First-principles data

crystal  space group  theory  result
yttrium cobalt cadmium carbide Y2CoCdC  P4/mmm  r2SCAN meta-GGA  plasma energy 2.96 eV; √⟨v_F²⟩ 3.59 ×10⁵ m/s; ρλ 21.5 ×10⁻¹⁶ Ω m²; min. plasma freq. 2.73 eV; ωp,max 3.06 eV; figure of merit ρλ along the optimal transport axis 20.5 ×10⁻¹⁶ Ω m²
Ta-Rh-Ir-Al compound TaRhIrAl  I-4m2  r2SCAN meta-GGA  average Bader volume per Ta atom 12.5 Å3; average Bader volume per Rh atom 18.1 Å3; average Bader volume per Ir atom 22.7 Å3; average Bader volume per Al atom 6.0 Å3
scandium chromium aluminum carbide Sc2CrAlC  P4/mmm  r2SCAN meta-GGA  reflectivity for light of wavelength 450 nm 44 %; reflectivity for light of wavelength 550 nm 43 %; reflectivity for light of wavelength 633 nm 50 %; reflectivity for light of wavelength 650 nm 51 %
La-Mn-Ir compound La2MnIr2  Immm  r2SCAN meta-GGA  N(EF) including spin-orbit coupling 0.68 per eV per atom; cohesive energy including spin-orbit coupling 5.39 eV/atom